DFT results

With r2SCAN+rVV10, we obtain for CsCuLa2S3Te (Cmcm, orthorhombic) a band centre from the valence band top (filled shells, Cu 3d) of -1.42 eV, an electrons per atom (filled shells, Te 5s) of 1.7, a band centre from the valence band top (filled shells, Te 5s) of -10.03 eV, an electrons per atom (filled shells, Te 5p) of 4.7, a band centre from the valence band top (filled shells, Te 5p) of -1.53 eV and an electrons per atom (filled shells, S 3p) of 4.8.